Compound & Symmetry & Theory & Remark & Bulk modulus [GPa] \\
\hline
strontium orthosilicate & P2$_1$/m & rigid-ion Morse (force field) & - & 49 \\
intermetallic PtCoNiCu$_3$ & Cm & EAM (force field) & - & 166 \\
magnesium scandium iridium boride (Mg$_2$Sc$_2$Ir$_4$B) & I4/mmm & SevenNet-0 (machine-learned potential) & - & 175 \\
intermetallic BaPt$_2$InSn & P2$_1$/m & SevenNet-0 (machine-learned potential) & - & 75 \\
calcium magnesium indium oxide (Ca$_2$MgInO) & P4/mmm & r²SCAN & - & 58 \\
Sc$_3$RhGaAl$_2$SnGe & Pm & r²SCAN & - & 102 \\
tantalum molybdenum carbide (TaMo$_2$C$_2$) & P4/mbm & PET-MAD-S 1.6 (machine-learned potential) & - & 283 \\
intermetallic NbTaMo$_7$ & Fmm2 & SevenNet-l3i5 (machine-learned potential) & - & 248 \\
intermetallic TaW$_3$Mo$_2$ & P4/mmm & r²SCAN & - & 283 \\
intermetallic ZrTiZn$_4$Al$_{10}$ & P-1 & PET-OMAD-S (machine-learned potential) & doubtful & 78 \\
intermetallic ScTiNi & Pnma & PBEsol & - & 114 \\
intermetallic BaCd & Pmma & PBEsol & - & 24 \\